crystal; system; theory; remark; result
zinc(II) oxide; substitutional N impurity at the O site (N_{O}), net charge: +1, number of unpaired electrons: 2; DFT-r2SCAN; sensitive to a small gap between the defect's levels; "stretching force constant between N and Zn (the nearest Zn) 7.0 eV/Å²; stretching force constant between N and Zn (the 2nd nearest Zn) 5.1 eV/Å²; stretching force constant between N and Zn (the 3rd nearest Zn) 4.1 eV/Å²; stretching force constant between N and Zn (the 4th nearest Zn) 3.0 eV/Å²"
gallium(III) nitride; P-As pair (P_{N}–As_{N}), charge +1, spin 1/2, about C1 symmetry, nucleus: Ga with 2 N at 1.87 Å, 1 P at 2.23 Å and 1 As at 2.30 Å, 2.3 Å from the atom with the most spin; DD-PBE0 on HSE06 geometries; -; net spin on the atom (in its Voronoi cell) 0.056 electrons
amorphous In-Ga oxide (In:Ga = 3:1); O atom (bonded to 2 In and 1 Ga at 1.87 to 2.33 Å), defect-free, quenched sample 7; DFT-r2SCAN; "such values missed their lab check; a learned potential made the glass"; "quadrupole coupling C_Q of ¹⁷O -3.49 MHz; field-gradient asymmetry η 0.73"
model 3 of an O vacancy near the interface of SiO2 on polar 4H-SiC faces; 0.8 Å deep in amorphous SiO2 measured from interface 1, SiO2 on the (0001) Si face of 4H-SiC; DFT-r2SCAN; "one site in one model; one charge is only metastable; the carrier is trapped on other atoms nearby; the same calculation in HSE06 missed its lab check"; transition level above valence band of 4H-SiC (0/-1) 2.99 eV